First-principles data

When an O atom (bonded to 2 Si of the surface) of reacted MoO2Cl2 (split into Cl2HMoO (with H from the slab, on Si) and O (on Si)) on H-covered Si(100)-p(2×1) with all dimers doubly occupied (one H per dimer Si) (surface coverage 0.85 nm⁻²) is calculated with r2SCAN on r2SCAN+rVV10 geometries (remark: other products may be lower), the ground-state Bader charge of O is -1.64 e, the Bader charge on O in the core-hole state, including the charge of the hole is -0.96 e and the gain in QTAIM electron population of the adsorbate due to the core hole (exaggerates the charge transfer) is 0.10.

When an O atom (bonded to 4 Hf at 2.19 to 2.32 Å; 3.4 Å from the defect's centre; 4.9 Å into the amorphous HfO2 from the electrode's outer plane) at N on O's site (2.1 Å into the amorphous HfO2 from the electrode's outer plane) in a stack of amorphous HfO2 between TiN(001) electrodes with 5.2 more O per nm² is calculated with r2SCAN (remark: one small model of the interface; the stack has a lower, rebuilt form), the ground-state Bader charge of O is -1.38 e and the electron gain on the core-hole atom in bands within about 1 eV of the Fermi level is 0.00.

When magnesium at the silicon position adjacent to germanium at the silicon position (Mg_Si–Ge_Si) in quartz (silicon(IV) oxide) in P3₂21, trigonal (charge -2, atom: O with 1 Ge at 1.68 Å and 1 Mg at 1.92 Å, 1.7 Å from the defect) is calculated with r2SCAN, the ground-state Bader charge of O is -1.31 e and the change in O Bader charge relative to the perfect crystal is 0.32 e.

When hafnium at the aluminum position (Hf_Al) in α-aluminum(III) oxide (in the q = -1 charge state) is calculated with r2SCAN, the avg. Bader charge (3 O sites, 2.0 Å from defect center) is -1.58 e, the avg. Bader charge (3 O sites, 2.2 Å from defect center) is -1.62 e, the q_Bader(Al) for one atom 2.7 Å from the defect center is 2.23 e, the avg. Bader charge (4 Al sites, 2.9 Å from defect center) is 2.51 e, the avg. Bader charge (3 O sites, 3.2 Å from defect center) is -1.68 e and the q_Bader(Al) for one atom 3.2 Å from the defect center is 2.51 e.

When an oxygen interstitial adjacent to aluminum at the gallium position (Oᵢ–Al_Ga) in monoclinic InGaZnO₄ (indium gallium zinc oxide) in P2/m, monoclinic (net charge -2, row-wise ordering of Ga and Zn atoms) is calculated with r2SCAN, the q_Bader(O) for one atom 0.9 Å from the defect center is -1.46 e, the q_Bader(O) for one atom 1.9 Å from the defect center is -1.29 e, the q_Bader(Ga) for one atom 1.9 Å from the defect center is 1.92 e, the q_Bader(Zn) for one atom 2.0 Å from the defect center is 1.33 e, the q_Bader(Zn) for one atom 2.1 Å from the defect center is 1.35 e and the q_Bader(O) for one atom 2.2 Å from the defect center is -1.36 e.

When zinc at the tin position adjacent to nitrogen at the oxygen position (Zn_Sn–N_O) in tetragonal rutile tin(IV) oxide (in the q = +3 charge state) is calculated with r2SCAN, the q_Bader(O) for one atom 3.3 Å from the defect center is -1.25 e, the avg. Bader charge (2 O sites, 3.4 Å from defect center) is -1.25 e, the q_Bader(O) for one atom 3.5 Å from the defect center is -1.27 e, the q_Bader(Sn) for one atom 3.5 Å from the defect center is 2.50 e, the q_Bader(Sn) for one atom 3.7 Å from the defect center is 2.56 e and the q_Bader(O) for one atom 3.7 Å from the defect center is -1.29 e.

We ran r2SCAN on oxygen trapped by the cobalt vacancy in cubic CoSi (cobalt monosilicide) in P2₁3, cubic (O adjacent to 2 Si and 1 Co) and found that its q_Bader(O) is -1.59 e and its oxygen atomic volume V from Bader partitioning is 9.8 Å³.

When an O atom (in C2H2F3O2; bonded to C, and to Si of the surface) of reacted CF3COOH (turned into C2H2F3O2 (with H from the slab, on Si)) on H-terminated Si₀.₅Ge₀.₅(100)-(2×1) (one H per dimer atom) (surface coverage 0.82 nm⁻²) is calculated with r2SCAN on r2SCAN+rVV10 geometries (remark: one random arrangement of the alloy; other products may be lower), the ground-state Bader charge of O is -1.39 e, the Bader charge on O in the core-hole state, including the charge of the hole is -0.81 e and the gain in QTAIM electron population of the adsorbate due to the core hole (exaggerates the charge transfer) is 0.21.